gas-phase dissociative ionization e⁻ + GeHMe3 → GeMe3 + H⁺ + 2 e⁻ by r²SCAN-D4//ωB97X-D3(BJ) (remark: not checked against measurements) => thermochemical onset at 0 K 17.11 eV
amorphous In-Ga mixed oxide with a molar In-to-Ga ratio of 1:1, In atom (bonded to 6 O at 2.07 to 2.30 Å), defect-free, quenched sample 2 by r2SCAN (remark: such values missed their lab check, which had only other elements; a learned potential made the glass) => QCC C_Q for In-115 -269 MHz, EFG asymmetry parameter η 0.48